Computed values

r2SCAN meta-GGA predicts that CdPdF6 [No. 148] has a ρ of 5.11 g/cm^3, an energy above the convex hull of competing phases of -79 meV per atom and a cohesive energy of 3.17 eV/atom. In experiments on it, the density is 5.07 g/cm³ (LiSbF6 type, direct density measurement). r2SCAN+U predicts that Ra6Ni2O9 [No. 87] has a total magnetic moment per atom of 0.0 Bohr magnetons per atom. DFT (PBE) predicts that Rb2LiAlF6 [No. 225] has a total magnetic moment per atom of 0.0 Bohr magnetons per atom. r2SCAN meta-GGA predicts that LiMoN2 [No. 160] has a largest site-resolved magnetic moment of 0.12 μB, a net magnetization of 0.09 T, a Fermi-level spin polarization magnitude of 32 % and a min(E_non-FM) − EFM of 2 meV per magnetic atom. r2SCAN meta-GGA predicts that ZrPtSn [Pnma] has a ΔHf of -0.9 eV/atom. r2SCAN meta-GGA gives β-Fe2O(PO4) [No. 141] a computed Eg of 0.0 eV. r2SCAN meta-GGA gives Bi2SeS2 [No. 164] a total magnetic moment per atom of 0.0 Bohr magnetons per atom. r2SCAN+rVV10 predicts that RaAl2Te4 [No. 97] has an atomic volume of 37 Å3/atom. r2SCAN meta-GGA gives Eu3CuBe2Ge3 [No. 187] a ρ of 6.72 g/cm^3, an energy above the convex hull of competing phases of 47 meV per atom, a cohesive energy of 3.84 eV/atom and a density of states at the Fermi level of 0.84 per eV per atom. HSE06 hybrid DFT gives BaO2 (barium peroxide) [No. 63] a computed smallest direct gap of 4.35 eV. r2SCAN+rVV10 gives Cs2ZrCl6 (cesium hexachlorozirconate) [No. 164] a total magnetic moment per atom of 0.0 Bohr magnetons per atom. DFT (PBE) predicts that Si2N3H [Cmc21] has a ΔHf of -0.9 eV/atom. r2SCAN meta-GGA gives NbFeSi [No. 62] (spin-restricted) a ρ of 7.35 g/cm^3, a cohesive energy of 5.74 eV/atom and a density of states at the Fermi level of 0.759 per eV per atom. r2SCAN meta-GGA predicts that KBaVP2 [No. 12] has a total magnetic moment per atom of 0.0 Bohr magnetons per atom. r2SCAN meta-GGA predicts that Ca3TeO6 (calcium orthotellurate) [No. 148] has a ρ of 4.06 g/cm^3, an energy above the convex hull of competing phases of -75 meV per atom and a cohesive energy of 5.18 eV/atom. r2SCAN meta-GGA predicts that NbFeGa [No. 63] has a ΔHf of -0.3 eV/atom. r2SCAN meta-GGA predicts that KCuScSe3 [Cmcm] has a computed Eg of 0.0 eV. r2SCAN meta-GGA predicts that Mg2MnNCl3 [P3m1] has a largest site-resolved magnetic moment of 3.54 μB and a net magnetization of 0.00 T. DFT (PBE) gives La2HfN3Cl [P4/nmm] an atomic volume of 18 Å3/atom. DFT (PBE) gives ScMg2Ir2Ga3 [No. 187] a ΔHf of -0.5 eV/atom. r2SCAN+rVV10 gives RbAgP [No. 194] a ρ of 4.56 g/cm^3, an energy above the convex hull of competing phases of 226 meV per atom, a cohesive energy of 2.68 eV/atom and a density of states at the Fermi level of 0.59 per eV per atom. r2SCAN meta-GGA gives Ba2ZrSnO6 [Fm-3m] (no spin) a ρ of 6.67 g/cm^3 and a cohesive energy of 6.06 eV/atom. DFT (PBE) predicts that TaCo3Si2 [No. 191] has a ΔHf of -0.4 eV/atom. r2SCAN meta-GGA predicts that Sc2Au3Zn [No. 12] (spin-restricted) has an atomic volume of 18 Å3/atom.